Crystal	System	Method	Remark	C_Q (e²qQ/h) of ⁶⁷Zn [MHz]
low-density amorphous InGaZnO4 (5.24 g/cm³)	Zn atom (bonded to 4 O; to 5 O without the defect; 3.84 Å from the defect) at an O vacancy (charge +2; the missing O was bonded to 2 In and 1 Zn; nearest metals In at 2.0 Å, In at 2.1 Å, Zn at 2.3 Å, Ga at 3.1 Å and Zn at 3.2 Å)	LAK on r2SCAN geometries	such values missed their lab check; a learned potential made the glass; includes a lasting rearrangement of the glass	-29.3